First-principles data

Compound & Case & Theory & Remark & Lowest of the three normal-mode frequencies of helium in a rigid host [cm-1] & Middle of the three He normal-mode frequencies in a rigid host [cm-1] & Helium vibrational wavenumber in the fixed host (highest of three modes) [cm-1] \\
\hline
one additional He atom incorporated in an amorphous Ta$_2$N matrix & in one cell, at the most stable site, with nearby atoms Ta 2.20, N 2.23, N 2.40, N 2.49, Ta 2.78 Å away & r2SCAN meta-GGA & a learned potential made the glass & 348 & 407 & 529 \\